| compound | case | theory | remark | result |
|---|---|---|---|---|
| HF-mediated In–Sb bond scission in the InSb model cluster InCl2(H2O)-SbH2 in water | 3 additional explicit waters, etchant concentration 1 mol/L, via initial coordination of the entering group to the metal | LC-ωPBE-D3(BJ)/SMD//B3LYP-D4 | this method missed its lab check; includes the metal's uptake of water; the metal may hold too few waters | free energy of the pre-reaction complex with respect to the isolated reactants at 25 °C 9.7 kJ mol⁻¹; relative Gibbs energy of TS1 (In-F formation, 25 °C, separated reactants taken as zero) 30.4 kJ mol⁻¹; Gibbs free energy of the first intermediate (bond intact, new non-water ligand on the metal) relative to the separated reactants at 25 °C 18.1 kJ mol⁻¹; Gibbs free energy of the second transition state (H transfer) relative to the separated reactants at 25 °C 81.7 kJ mol⁻¹; G(INT2) − G(separated reactants) at 25 °C (bond intact, new non-aqua ligand on the metal) 34.7 kJ mol⁻¹; Gibbs free energy of the product complex relative to the separated reactants at 25 °C 29.3 kJ mol⁻¹ |
| Si-N bond breaking by H2O (H3PO4-assisted, aqueous, Si3N4 cluster model Si(NH2)(OH)2-NH2) | 3 additional explicit H₂O, etchant at 1 mol L⁻¹, associative reaction path | ωB97M-V/SMD//B3LYP-D4 | this method missed its lab check | free energy of the pre-reaction complex with respect to the isolated reactants at 25 °C -9.5 kJ mol⁻¹; relative Gibbs energy of TS1 (Si-O formation, 25 °C, separated reactants taken as zero) 2.1 kJ mol⁻¹; relative free energy ΔG of the adduct IM1 at 25 °C (separated reactants taken as zero) -12.5 kJ mol⁻¹; Gibbs free energy of the second transition state (H transfer) relative to the separated reactants at 25 °C -6.5 kJ mol⁻¹; G_rel of intermediate 2 (adduct, 25 °C, reference: reactants at infinite separation) -12.5 kJ mol⁻¹; relative free energy of TS3 (2 H transfers, 25 °C, isolated reactants = 0) -2.4 kJ mol⁻¹ |
| Ge(GeH3)F2-GeH3 + HF reaction in water (Ge-Ge cleavage, Ge cluster model) | 3 more waters included explicitly, 1 mol dm⁻³ etchant, proceeds directly with no adduct | LC-ωPBE-D3(BJ)/SMD//B3LYP-D4 | this method missed its lab check | free energy of the pre-reaction complex with respect to the isolated reactants at 25 °C 30.8 kJ mol⁻¹; Gibbs free energy of the intermediate (bond cleaved, new group on the central atom) relative to the separated reactants at 25 °C 153.4 kJ mol⁻¹; Gibbs free energy of TS2 (2 H transfers) relative to the separated reactants at 25 °C 162.7 kJ mol⁻¹; Gibbs free energy of the product complex relative to the separated reactants at 25 °C 16.7 kJ mol⁻¹ |
| the aqueous oxidation of the In-Sb bond of InCl2(H2O)-SbH2 (a cluster model of InSb) by H2O2 | 3 further explicit waters, etchant at 1 mol/L, multistep oxidation | ωB97M-V/SMD//B3LYP-D4 | this method missed its lab check; includes the metal's uptake of water; the metal may hold too few waters | free energy of the pre-reaction complex with respect to the isolated reactants at 25 °C 12.0 kJ mol⁻¹; Gibbs energy of the first intermediate relative to the separated reactants (with the bond whole and no new group other than water on the metal after the oxidant has split, 25 °C) -205.7 kJ/mol; Gibbs free energy of TS2 (2 H transfers) relative to the separated reactants at 25 °C -203.5 kJ mol⁻¹; Gibbs energy of the second intermediate relative to the separated reactants (with the bond whole and no new group other than water on the metal after the oxidant has split, 25 °C) -246.0 kJ/mol; Gibbs free energy of the product complex relative to the separated reactants at 25 °C -283.9 kJ mol⁻¹ |
| the aqueous cleavage of the Si-C bond of Si(OH)F2-CH3 (a cluster model of a low-k organosilicate) by acid hydrolysis with H3O⁺ | 3 further explicit waters, etchant at 1 mol/L, associative path | PBE0-D3(BJ)/SMD//B3LYP-D4 | this method missed its lab check; probably too high, as the hydronium must stay beside the bond | free energy of the pre-reaction complex with respect to the isolated reactants at 25 °C 27.8 kJ mol⁻¹; ΔG(separated reactants → intermediate adduct) at 25 °C 68.2 kJ mol⁻¹; ΔG(TS2) vs. separated reactants (Si–C scission, 3 H transfers, 25 °C) 185.9 kJ mol⁻¹; Gibbs free energy of the product complex relative to the separated reactants at 25 °C -35.1 kJ mol⁻¹ |
| Si-O bond breaking by F⁻(aq) in SiO2 modeled as a Si(OH)3-OSi(OH)3 cluster | 6 additional explicit H₂O, etchant at 1 mol L⁻¹, associative reaction path | PBE0-D3(BJ)/SMD//B3LYP-D4 | this method missed its lab check | free energy of the pre-reaction complex with respect to the isolated reactants at 25 °C -29.4 kJ mol⁻¹; relative Gibbs energy of TS1 (Si-F formation, 25 °C, separated reactants taken as zero) 17.0 kJ mol⁻¹; ΔG(separated reactants → intermediate adduct) at 25 °C 8.5 kJ mol⁻¹; Gibbs free energy of TS2 (Si–O bond cleavage) relative to the separated reactants at 25 °C 36.3 kJ mol⁻¹; Gibbs free energy of the product complex relative to the separated reactants at 25 °C -0.7 kJ mol⁻¹ |
| the aqueous cleavage of the Si-Si bond of SiH(OSiH3)2-SiH3 (a cluster model of silicon's native oxide) by F⁻ | 3 further explicit waters, etchant at 1 mol/L, associative path | ωB97M-V/SMD//B3LYP-D4 | this method missed its lab check | free energy of the pre-reaction complex with respect to the isolated reactants at 25 °C 30.5 kJ mol⁻¹; relative Gibbs energy of TS1 (Si-F formation, 25 °C, separated reactants taken as zero) 39.7 kJ mol⁻¹; relative free energy ΔG of the adduct IM1 at 25 °C (separated reactants taken as zero) 22.0 kJ mol⁻¹; relative free energy of the bond-cleaved second intermediate bearing a new group on its center (25 °C, sum of isolated reactants set to zero) 35.2 kJ mol⁻¹; relative Gibbs energy of the third transition state (Si-O bond formation, 25 °C, separated reactants = 0) 48.7 kJ mol⁻¹; relative free energy ΔG of the bond-cleaved intermediate Int3 bearing a new group on the centre at 25 °C (separated reactants taken as zero) 46.8 kJ mol⁻¹ |
| breaking of the Si-O bond in a cluster model of SiO2, Si(OH)2F-OSi(OH)3, on reaction with OH⁻ in the aqueous phase | 6 additional explicit H₂O, etchant at 1 mol L⁻¹, associative reaction path | r2SCAN-D4/SMD//B3LYP-D4 | this method missed its lab check | free energy of the pre-reaction complex with respect to the isolated reactants at 25 °C -47.2 kJ mol⁻¹; activation free energy ΔG‡ from the isolated reactants to TS1 at 25 °C (H transfer with formation of the Si-O bond) -22.5 kJ mol⁻¹; ΔG(separated reactants → intermediate adduct) at 25 °C -43.2 kJ mol⁻¹; Gibbs free energy of TS2 (Si–O bond cleavage) relative to the separated reactants at 25 °C -2.4 kJ mol⁻¹; Gibbs free energy of the product complex relative to the separated reactants at 25 °C -42.2 kJ mol⁻¹ |
| bond-cleaving attack of water, assisted by H3PO4, on the Si–O bond of the SiON cluster model Si(NHSiH3)(OSiH3)(OH)-OSiH3 in the aqueous phase | 3 additional explicit H₂O, etchant at 1 mol L⁻¹, associative reaction path | LC-ωPBE-D3(BJ)/SMD//B3LYP-D4 | this method missed its lab check | free energy of the pre-reaction complex with respect to the isolated reactants at 25 °C 31.8 kJ mol⁻¹; relative Gibbs energy of TS1 (Si-O formation, 25 °C, separated reactants taken as zero) 60.8 kJ mol⁻¹; relative free energy ΔG of the adduct IM1 at 25 °C (separated reactants taken as zero) 45.3 kJ mol⁻¹; Gibbs free energy of TS2 (2 H transfers) relative to the separated reactants at 25 °C 45.4 kJ mol⁻¹; G_rel of intermediate 2 (adduct, 25 °C, reference: reactants at infinite separation) 31.2 kJ mol⁻¹; relative free energy of TS3 (2 H transfers, 25 °C, isolated reactants = 0) 71.2 kJ mol⁻¹ |
| Si-H bond cleavage in Si(GeH3)F2-H (a cluster model of SiGe) by F⁻ in aqueous solution | 3 additional explicit H₂O, etchant at 1 mol L⁻¹, associative reaction path | ωB97M-V/C-PCM//B3LYP-D4 | this method missed its lab check | free energy of the pre-reaction complex with respect to the isolated reactants at 25 °C 29.4 kJ mol⁻¹; relative free energy ΔG of the adduct IM1 at 25 °C (separated reactants taken as zero) -18.9 kJ mol⁻¹; Gibbs energy of the second transition state relative to the separated reactants (Si-O forms and Si-F breaks, 25 °C) 46.8 kJ/mol; G_rel of intermediate 2 (adduct, 25 °C, reference: reactants at infinite separation) 11.5 kJ mol⁻¹; relative Gibbs energy of the third transition state (Si-F bond formation, 25 °C, separated reactants = 0) 51.1 kJ mol⁻¹; Gibbs energy of the third reaction intermediate (adduct) minus the summed Gibbs energies of the individual reactants at 25 °C 2.5 kJ mol⁻¹ |
| Si(NH2)2(OH)-NHSiH3 + NH4⁺/HF2⁻ reaction in water (Si–N cleavage, silicon nitride cluster model) | reactants plus 3 explicit H2O, preformed etchant complex conc. 1 M, associative mechanism | PBE0-D3(BJ)/SMD//B3LYP-D4 | this method missed its lab check | free energy of the pre-reaction complex with respect to the isolated reactants at 25 °C -5.5 kJ mol⁻¹; relative Gibbs energy of TS1 (Si-F formation, 25 °C, separated reactants taken as zero) 22.4 kJ mol⁻¹; relative free energy ΔG of the adduct IM1 at 25 °C (separated reactants taken as zero) -32.1 kJ mol⁻¹; Gibbs free energy of the second transition state (H transfer) relative to the separated reactants at 25 °C -22.6 kJ mol⁻¹; G_rel of intermediate 2 (adduct, 25 °C, reference: reactants at infinite separation) -24.5 kJ mol⁻¹; relative Gibbs energy of the third transition state (Si-F bond formation, 25 °C, separated reactants = 0) 13.9 kJ mol⁻¹ |
| cleavage by aqueous H3PO4 of the Ti–N bond in a Ti(OH)3-NHTi(OH)3 cluster modeling the oxidized surface of titanium nitride | 3 additional explicit waters, etchant concentration 1 mol/L, via initial coordination of the entering group to the metal | ωB97M-V/C-PCM//B3LYP-D4 | this method missed its lab check; includes the metal's uptake of water; the metal may hold too few waters; forms with a further bridge, which can be much lower, were left out | free energy of the pre-reaction complex with respect to the isolated reactants at 25 °C -22.1 kJ mol⁻¹; relative Gibbs energy of TS1 (Ti-O formation, 25 °C, separated reactants taken as zero) -15.9 kJ mol⁻¹; Gibbs energy with respect to the infinitely separated reactants of the intermediate with the bond intact and a new group other than water coordinated to the metal at 25 °C -80.7 kJ mol⁻¹; Gibbs free energy of TS2 (Ti–N bond cleavage) relative to the separated reactants at 25 °C -36.5 kJ mol⁻¹; Gibbs free energy of the product complex relative to the separated reactants at 25 °C -78.3 kJ mol⁻¹ |